Relaxed structures from a DFT study of interstitial W at the perfect screw dislocation in Si (Fd-3m)

They can include metastable forms and reference structures, such as a clean host or a free molecule. Learned potentials proposed many of the starting structures, and made any amorphous part.

The defect in the dipole's cell (Si576W, charge -2, net moment 1.1 μB), relaxed in r2SCAN:
577
Lattice="20.3435 -18.8596 1.9249 19.8426 18.8596 -1.9245 0 0 15.3992" pbc="T T T"
Si 28.891 9.825 -0.939
Si 13.282 8.963 -0.721
Si 26.658 9.078 -0.72
Si 13.279 6.607 -0.644
Si 15.506 9.759 -0.575
Si 15.505 12.114 -0.554
Si 24.413 13.01 -0.571
Si 17.767 5.868 -0.472
Si 24.445 5.924 -0.519
Si 19.985 6.677 -0.453
Si 19.976 9.033 -0.502
Si 22.197 9.842 -0.534
Si 22.191 12.2 -0.487
Si 17.722 12.922 -0.463
Si 17.796 3.515 -0.326
Si 17.701 15.277 -0.333
Si 19.909 16.1 -0.297
Si 13.574 -0.455 0.048
Si 15.741 0.358 -0.029
Si 39.002 0.367 0.04
Si 19.829 18.451 -0.033
Si 26.84 -0.329 0.088
Si 5.587 0.439 0.086
Si 29.059 0.459 0.271
Si 24.679 -3.494 0.375
Si 13.512 -2.812 0.363
Si 5.48 2.783 0.363
Si 34.475 3.43 0.439
Si 26.904 -2.677 0.511
Si 32.249 2.59 0.62
Si 7.714 3.505 0.608
Si 11.311 -6.014 0.728
Si 11.324 -3.696 0.651
Si 7.708 5.88 0.696
Si 29.132 -6.698 0.8
Si 30.015 6.684 0.874
Si 9.924 9.013 0.944
Si 30.021 9.04 0.937
Si 9.925 6.65 1.033
Si 9.057 -6.676 1.055
Si 31.366 -5.996 1.074
Si 31.363 -3.661 1.089
Si 27.768 3.65 1.235
Si 27.774 5.98 1.182
Si 12.157 9.768 1.159
Si 25.548 9.856 1.248
Si 12.204 2.676 1.339
Si 14.411 5.839 1.325
Si 25.546 12.219 1.307
Si 33.608 -2.984 1.357
Si 6.764 -2.662 1.383
Si 16.635 6.637 1.426
Si 23.329 6.706 1.413
Si 16.629 8.993 1.368
Si 23.322 9.063 1.376
Si 18.849 9.799 1.421
Si 14.373 12.908 1.353
Si 4.546 -3.487 1.502
Si 25.58 2.787 1.546
Si 14.427 3.482 1.48
Si 21.11 5.899 1.48
Si 18.841 12.155 1.459
Si 21.058 12.965 1.459
Si 10.286 -0.549 1.607
Si 18.923 2.73 1.633
Si 21.135 3.542 1.617
Si 21.029 15.319 1.599
Si 33.323 -0.724 1.787
Si 23.399 -0.383 1.931
Si 2.18 0.414 1.915
Si 12.407 0.354 1.882
Si 19.001 0.38 1.904
Si 25.581 0.431 1.885
Si 16.793 -0.436 1.952
Si 6.672 -0.339 2.031
Si 35.528 0.297 1.967
W 30.887 -0.128 2.142
Si 19.127 -16.137 2.209
Si 21.345 -15.316 2.217
Si 21.304 -3.543 2.204
Si 16.845 -2.787 2.185
Si 23.521 -2.731 2.244
Si 21.34 -12.958 2.342
Si 19.098 -6.707 2.339
Si 21.319 -5.899 2.343
Si 14.63 -3.589 2.293
Si 35.584 2.669 2.323
Si 4.354 3.574 2.288
Si 16.863 -12.238 2.393
Si 23.562 -12.15 2.409
Si 16.872 -9.874 2.436
Si 23.575 -9.788 2.436
Si 19.096 -9.066 2.386
Si 14.64 -5.942 2.425
Si 14.635 -13.051 2.498
Si 25.822 -6.61 2.492
Si 28.136 -3.423 2.495
Si 10.158 -2.769 2.519
Si 12.415 -9.082 2.637
Si 25.798 -8.972 2.562
Si 12.422 -6.734 2.64
Si 31.107 3.511 2.64
Si 28.058 -5.81 2.662
Si 8.814 2.863 2.653
Si 31.132 5.874 2.739
Si 30.349 -2.485 2.829
Si 8.707 0.558 2.933
Si 28.896 9.837 2.917
Si 7.936 -5.86 3.046
Si 11.06 5.845 3.026
Si 32.496 -6.738 3.05
Si 28.855 2.894 3.137
Si 13.279 8.991 3.125
Si 26.666 9.074 3.148
Si 7.947 -3.492 3.162
Si 11.064 3.481 3.174
Si 13.285 6.63 3.207
Si 26.669 6.716 3.164
Si 28.757 0.589 3.284
Si 24.447 5.93 3.337
Si 19.974 9.028 3.345
Si 15.504 9.777 3.271
Si 22.195 9.836 3.313
Si 15.496 12.135 3.29
Si 24.41 13 3.268
Si 34.702 -3.592 3.377
Si 17.761 5.861 3.374
Si 19.981 6.671 3.393
Si 22.189 12.194 3.359
Si 17.716 12.936 3.386
Si 36.915 -2.794 3.525
Si 3.394 -2.718 3.483
Si 15.568 2.691 3.463
Si 17.785 3.505 3.519
Si 24.465 3.576 3.467
Si 17.691 15.293 3.515
Si 22.256 2.763 3.564
Si 19.902 16.104 3.554
Si 3.235 -0.378 3.825
Si 26.711 -0.375 3.848
Si 36.823 -0.442 3.796
Si 15.616 0.351 3.826
Si 22.315 0.412 3.831
Si 39.041 0.377 3.84
Si 19.816 18.454 3.828
Si 13.388 -0.461 3.928
Si 20.121 -0.407 3.854
Si 5.403 0.436 3.901
Si 32.465 0.669 3.957
Si 22.485 -16.096 4.111
Si 17.968 -3.571 4.123
Si 20.181 -2.758 4.098
Si 17.978 -15.377 4.167
Si 24.674 -3.503 4.223
Si 13.499 -2.804 4.211
Si 5.469 2.795 4.211
Si 17.987 -13.008 4.295
Si 24.688 -12.93 4.334
Si 20.212 -12.196 4.275
Si 20.22 -9.834 4.311
Si 22.444 -9.027 4.345
Si 15.764 -6.724 4.337
Si 22.449 -6.667 4.291
Si 17.985 -5.925 4.257
Si 26.911 -2.709 4.322
Si 34.521 3.585 4.302
Si 15.76 -9.08 4.375
Si 24.673 -5.862 4.376
Si 13.529 -12.233 4.466
Si 26.912 -12.143 4.497
Si 13.538 -9.881 4.516
Si 26.921 -9.785 4.502
Si 11.265 -3.522 4.466
Si 32.285 2.903 4.525
Si 7.657 3.685 4.49
Si 29.16 -6.652 4.642
Si 11.272 -5.896 4.564
Si 7.671 6.005 4.557
Si 29.15 -9.018 4.734
Si 30.012 6.676 4.738
Si 30.378 0.303 4.826
Si 9.932 9.036 4.785
Si 30.018 9.034 4.79
Si 9.054 -6.66 4.913
Si 31.381 -5.872 4.906
Si 31.359 -3.498 4.85
Si 9.924 6.675 4.873
Si 12.155 9.813 4.999
Si 27.787 5.923 5.07
Si 25.536 9.873 5.094
Si 6.773 -2.696 5.202
Si 12.214 2.644 5.216
Si 27.786 3.563 5.168
Si 14.411 5.825 5.169
Si 16.628 8.994 5.21
Si 23.317 9.066 5.225
Si 25.534 12.227 5.157
Si 14.372 12.945 5.191
Si 4.551 -3.502 5.34
Si 33.565 -2.736 5.279
Si 14.435 3.463 5.333
Si 21.104 5.901 5.328
Si 16.634 6.634 5.273
Si 23.32 6.709 5.263
Si 18.851 9.8 5.267
Si 18.843 12.159 5.302
Si 21.063 12.969 5.306
Si 25.573 2.794 5.408
Si 21.037 15.327 5.443
Si 8.69 0.532 5.454
Si 18.915 2.728 5.477
Si 21.126 3.546 5.463
Si 6.569 -0.372 5.736
Si 33.617 -0.379 5.686
Si 18.982 0.378 5.727
Si 25.639 0.448 5.74
Si 16.79 -0.44 5.753
Si 23.437 -0.374 5.79
Si 2.182 0.412 5.806
Si 35.802 0.381 5.789
Si 12.308 0.322 5.875
Si 19.146 -16.132 6.041
Si 16.838 -2.789 6.025
Si 21.361 -15.32 6.056
Si 14.626 -3.593 6.137
Si 21.313 -3.531 6.054
Si 23.532 -2.721 6.095
Si 35.667 2.727 6.131
Si 4.351 3.569 6.142
Si 21.347 -12.964 6.186
Si 16.901 -12.175 6.244
Si 19.115 -9.037 6.237
Si 19.11 -6.685 6.191
Si 21.329 -5.885 6.194
Si 23.568 -12.16 6.256
Si 16.896 -9.827 6.286
Si 23.568 -9.804 6.284
Si 25.796 -6.66 6.341
Si 14.64 -5.946 6.267
Si 14.684 -12.941 6.362
Si 25.796 -9.021 6.408
Si 12.415 -6.724 6.443
Si 28.015 -3.514 6.378
Si 8.82 2.754 6.359
Si 12.409 -9.079 6.462
Si 28.023 -5.876 6.514
Si 10.167 -2.878 6.512
Si 31.113 3.584 6.532
Si 31.129 5.928 6.632
Si 30.273 -2.913 6.833
Si 10.271 -0.572 6.783
Si 28.891 9.831 6.769
Si 32.49 -6.679 6.888
Si 7.92 -5.856 6.904
Si 11.043 5.845 6.862
Si 13.279 8.976 6.949
Si 7.917 -3.492 7.04
Si 30.421 -0.614 6.986
Si 11.031 3.478 6.993
Si 13.279 6.617 7.038
Si 26.645 6.751 6.991
Si 26.654 9.094 6.987
Si 28.917 2.764 7.077
Si 15.501 9.777 7.109
Si 15.496 12.139 7.123
Si 24.415 13.008 7.127
Si 34.695 -3.549 7.211
Si 17.77 5.863 7.221
Si 24.436 5.933 7.184
Si 19.987 6.676 7.245
Si 19.978 9.033 7.194
Si 22.199 9.842 7.164
Si 22.192 12.201 7.21
Si 17.718 12.933 7.23
Si 3.411 -2.721 7.325
Si 15.586 2.695 7.32
Si 24.447 3.578 7.321
Si 36.915 -2.773 7.378
Si 22.239 2.765 7.412
Si 17.798 3.511 7.372
Si 17.694 15.29 7.358
Si 19.907 16.103 7.399
Si 13.577 -0.455 7.748
Si 3.355 -0.378 7.684
Si 20.077 -0.406 7.694
Si 26.663 -0.374 7.743
Si 36.878 -0.424 7.683
Si 32.466 0.342 7.674
Si 15.746 0.356 7.67
Si 22.275 0.412 7.66
Si 39.064 0.389 7.713
Si 19.836 18.453 7.669
Si 5.583 0.437 7.782
Si 20.172 -2.757 7.944
Si 22.48 -16.095 7.968
Si 18.036 -15.332 8.004
Si 17.959 -3.564 7.971
Si 18.016 -12.977 8.139
Si 20.234 -12.178 8.121
Si 22.447 -6.666 8.142
Si 17.979 -5.918 8.107
Si 24.653 -3.509 8.08
Si 13.514 -2.812 8.063
Si 28.761 0.565 8.077
Si 5.478 2.781 8.061
Si 34.526 3.486 8.122
Si 24.687 -12.936 8.192
Si 20.23 -9.822 8.159
Si 15.762 -9.068 8.228
Si 22.451 -9.022 8.194
Si 15.758 -6.715 8.191
Si 24.669 -5.868 8.225
Si 26.873 -2.704 8.211
Si 13.53 -12.192 8.326
Si 32.306 2.675 8.268
Si 7.712 3.501 8.306
Si 26.904 -12.138 8.395
Si 13.531 -9.837 8.373
Si 26.912 -9.788 8.381
Si 11.312 -6.013 8.43
Si 11.325 -3.695 8.351
Si 7.707 5.875 8.394
Si 29.152 -6.682 8.503
Si 29.148 -9.043 8.59
Si 30.007 6.716 8.605
Si 9.926 9.002 8.642
Si 9.924 6.641 8.73
Si 30.019 9.065 8.658
Si 9.058 -6.673 8.758
Si 31.384 -5.946 8.815
Si 12.168 9.73 8.849
Si 31.387 -3.591 8.851
Si 27.762 6.014 8.894
Si 12.203 2.676 9.036
Si 27.761 3.691 8.957
Si 14.41 5.837 9.011
Si 16.631 8.985 9.046
Si 25.545 9.861 8.957
Si 25.545 12.223 9.011
Si 14.386 12.889 9.05
Si 6.764 -2.665 9.082
Si 16.636 6.632 9.113
Si 23.325 6.71 9.119
Si 23.32 9.067 9.078
Si 18.849 9.799 9.114
Si 18.84 12.156 9.15
Si 4.546 -3.488 9.2
Si 33.597 -2.805 9.171
Si 25.575 2.797 9.247
Si 14.426 3.48 9.173
Si 21.107 5.9 9.183
Si 21.058 12.965 9.155
Si 10.285 -0.549 9.306
Si 18.921 2.731 9.336
Si 21.132 3.544 9.324
Si 21.029 15.32 9.295
Si 33.556 -0.463 9.568
Si 23.343 -0.383 9.633
Si 2.185 0.412 9.617
Si 12.407 0.353 9.581
Si 18.998 0.382 9.617
Si 25.507 0.436 9.58
Si 35.75 0.36 9.639
Si 16.791 -0.433 9.659
Si 6.665 -0.342 9.731
Si 19.156 -16.119 9.895
Si 21.366 -15.307 9.911
Si 21.291 -3.542 9.904
Si 16.846 -2.785 9.887
Si 23.502 -2.728 9.946
Si 21.349 -12.952 10.04
Si 19.099 -6.7 10.039
Si 21.317 -5.896 10.043
Si 14.632 -3.585 9.995
Si 35.66 2.705 9.992
Si 4.352 3.567 9.989
Si 16.886 -12.213 10.09
Si 23.567 -12.152 10.108
Si 16.882 -9.855 10.135
Si 23.569 -9.795 10.136
Si 19.104 -9.055 10.086
Si 14.642 -5.938 10.128
Si 14.662 -13.011 10.192
Si 25.796 -6.638 10.194
Si 28.042 -3.506 10.236
Si 10.158 -2.769 10.22
Si 12.417 -9.071 10.346
Si 25.789 -8.992 10.263
Si 12.424 -6.726 10.345
Si 31.159 3.491 10.31
Si 28.032 -5.874 10.366
Si 8.809 2.858 10.353
Si 31.155 5.858 10.436
Si 28.774 0.593 10.516
Si 8.702 0.554 10.633
Si 28.893 9.847 10.632
Si 32.521 -6.787 10.742
Si 7.936 -5.858 10.75
Si 11.057 5.837 10.725
Si 30.278 -2.818 10.76
Si 28.909 2.89 10.814
Si 13.288 8.958 10.818
Si 7.947 -3.491 10.863
Si 11.06 3.474 10.873
Si 13.288 6.606 10.902
Si 26.667 6.72 10.881
Si 26.665 9.079 10.86
Si 24.445 5.931 11.042
Si 19.97 9.029 11.043
Si 15.516 9.74 10.957
Si 22.191 9.838 11.014
Si 15.52 12.085 10.968
Si 24.407 13.002 10.971
Si 34.72 -3.613 11.086
Si 17.757 5.864 11.072
Si 19.978 6.673 11.094
Si 22.186 12.195 11.059
Si 17.724 12.924 11.084
Si 36.926 -2.796 11.232
Si 3.394 -2.72 11.181
Si 15.565 2.695 11.163
Si 17.782 3.507 11.22
Si 24.471 3.575 11.175
Si 17.705 15.283 11.215
Si 22.26 2.763 11.27
Si 19.909 16.101 11.254
Si 3.227 -0.381 11.534
Si 36.868 -0.446 11.525
Si 26.775 -0.33 11.459
Si 15.614 0.354 11.53
Si 30.41 -0.607 11.627
Si 13.387 -0.459 11.63
Si 20.127 -0.403 11.571
Si 32.523 0.344 11.58
Si 5.396 0.432 11.606
Si 22.324 0.414 11.559
Si 39.071 0.376 11.563
Si 19.806 18.448 11.559
Si 22.484 -16.098 11.813
Si 17.966 -3.57 11.827
Si 20.179 -2.756 11.804
Si 18.031 -15.344 11.858
Si 24.654 -3.491 11.924
Si 13.5 -2.802 11.913
Si 5.463 2.789 11.915
Si 18.009 -12.987 11.993
Si 24.683 -12.939 12.035
Si 20.229 -12.182 11.976
Si 20.226 -9.824 12.012
Si 22.449 -9.021 12.047
Si 15.766 -6.724 12.04
Si 22.448 -6.662 11.991
Si 17.986 -5.924 11.96
Si 26.875 -2.673 12.031
Si 34.518 3.48 11.98
Si 15.765 -9.08 12.077
Si 24.67 -5.855 12.077
Si 32.303 2.668 12.139
Si 13.542 -12.234 12.164
Si 26.907 -12.161 12.198
Si 13.544 -9.88 12.221
Si 26.91 -9.808 12.204
Si 11.265 -3.519 12.168
Si 7.651 3.675 12.193
Si 11.271 -5.892 12.269
Si 7.664 5.993 12.26
Si 29.139 -9.059 12.437
Si 29.144 -6.703 12.353
Si 30.028 6.651 12.43
Si 9.926 9.009 12.493
Si 30.025 9.018 12.49
Si 9.053 -6.652 12.622
Si 31.404 -6.058 12.637
Si 9.918 6.654 12.577
Si 31.412 -3.743 12.65
Si 12.166 9.732 12.711
Si 27.811 5.888 12.761
Si 25.532 9.875 12.8
Si 6.772 -2.695 12.903
Si 12.212 2.644 12.917
Si 27.835 3.514 12.862
Si 14.409 5.824 12.876
Si 16.629 8.987 12.914
Si 23.314 9.065 12.927
Si 25.531 12.229 12.861
Si 14.404 12.828 12.878
Si 4.549 -3.501 13.041
Si 33.592 -2.869 13.018
Si 14.433 3.463 13.036
Si 21.101 5.902 13.03
Si 16.633 6.63 12.976
Si 23.319 6.708 12.966
Si 18.851 9.797 12.968
Si 18.846 12.153 13.005
Si 21.064 12.968 13.008
Si 25.604 2.786 13.102
Si 21.039 15.324 13.146
Si 8.688 0.53 13.154
Si 18.914 2.731 13.179
Si 21.126 3.546 13.166
Si 33.617 -0.525 13.445
Si 6.568 -0.373 13.438
Si 18.985 0.381 13.438
Si 25.762 0.451 13.441
Si 16.791 -0.438 13.459
Si 23.521 -0.367 13.491
Si 35.778 0.334 13.512
Si 2.173 0.408 13.523
Si 12.304 0.322 13.576
Si 16.838 -2.787 13.728
Si 19.149 -16.132 13.75
Si 21.363 -15.321 13.762
Si 14.626 -3.594 13.839
Si 21.312 -3.529 13.758
Si 23.532 -2.715 13.804
Si 35.642 2.679 13.849
Si 4.344 3.565 13.847
Si 21.347 -12.965 13.89
Si 16.883 -12.215 13.943
Si 19.106 -9.052 13.939
Si 19.106 -6.695 13.894
Si 21.328 -5.886 13.897
Si 23.567 -12.163 13.959
Si 16.883 -9.856 13.988
Si 23.565 -9.807 13.985
Si 25.789 -6.666 14.038
Si 14.64 -5.948 13.969
Si 30.286 -0.634 14.045
Si 14.661 -13.019 14.051
Si 25.791 -9.028 14.107
Si 12.415 -6.727 14.145
Si 28.009 -3.518 14.06
Si 8.819 2.751 14.061
Si 12.412 -9.085 14.165
Si 28.01 -5.885 14.209
Si 10.165 -2.876 14.212
Si 31.145 3.469 14.193
Si 31.148 5.845 14.298
Si 30.271 -2.924 14.476
Si 10.269 -0.571 14.484
Si 32.517 -6.789 14.612
Si 7.916 -5.851 14.608
Si 11.042 5.84 14.569
Si 7.914 -3.489 14.743
Si 11.03 3.474 14.696
Si 26.659 6.728 14.681
Si 28.962 2.705 14.779
Si 34.762 -3.703 14.884
Si 3.412 -2.72 15.027
Si 15.585 2.698 15.022
Si 24.463 3.567 15.014
Si 36.925 -2.807 15.082
Si 22.251 2.762 15.107
Si 32.186 0.252 15.243
Si 36.795 -0.463 15.436
Si 3.361 -0.378 15.39
Si 20.109 -0.406 15.392
Si 22.322 0.409 15.355
Si 20.175 -2.757 15.648
Si 22.472 -16.099 15.677
Si 18.014 -15.355 15.712
Si 17.96 -3.567 15.673
Si 18.002 -12.998 15.844
Si 20.223 -12.188 15.823
Si 22.455 -6.663 15.843
Si 17.978 -5.923 15.808
Si 24.681 -12.941 15.895
Si 20.227 -9.83 15.861
Si 15.758 -9.082 15.928
Si 22.449 -9.022 15.896
Si 15.757 -6.725 15.89
Si 24.679 -5.856 15.925
Si 13.529 -12.23 16.017
Si 26.897 -12.144 16.097
Si 13.53 -9.864 16.068
Si 26.903 -9.797 16.081
Si 29.135 -9.055 16.29
